DFT results

[r²SCAN] S-doped Σ9 (221)[1-10] symmetric tilt grain boundary of fcc Ag, solute on the Ag site 1.8 Å away from the interface plane, boundary area of 0.76 nm² per solute atom (remark: this method missed its lab check): segregation energy from a substitutional site in bulk Ag (negative if bound) = -0.12 eV